Computed values

[PET-OMat-S (machine-learned potential)] Nb3FeRh2 (P4/mmm, tetragonal): bulk modulus B_0 = 205 GPa
[r²SCAN] Mg2ScSn (P4/mmm, tetragonal), +1.2% biaxial strain in the (001) plane: lattice constant a = 4.408 angstrom, unit-cell parameter c = 4.540 angstrom, calculated density = 3.995 g/cm³, nearest-neighbor distance averaged over all atoms = 3.117 angstrom, distance from scandium to the closest atom in its first coordination shell = 3.117 angstrom, longest Sc–neighbour distance in the first coordination sphere = 3.164 angstrom
[GGA-PBEsol] LaTaC2 (R-3m, rhombohedral): bulk modulus B_0 = 193 GPa
[SOGGA] Zr8Pt2AgAu (I4/mmm, tetragonal): formation energy from the elements = -0.5 eV/atom
[r²SCAN] CaHgSe2 (R-3m, rhombohedral): V/N = 25 A^3/atom
[LDA] Mg3BN3 (P4/mmm), -2.4% uniaxial strain along [001]: energy relative to the unstrained structure = 5.161 meV per atom, stress along the uniaxial loading direction (positive for tension) = -6.611 GPa
[GGA-PBEsol] CaIn2TiO6 (R3, rhombohedral), at 9 GPa: low-frequency dielectric constant = 16
[HSE] Sn4S7Te (R3m): calculated lowest direct bandgap = 1.176 eV, hole effective mass (harmonic mean over directions) = 0.829 m_0, arithmetic mean of the Voigt and Reuss shear moduli = 26.65 GPa, polycrystalline Young's modulus (Hill) = 66.08 GPa, C11 = 78.08 GPa, C12 = 23.07 GPa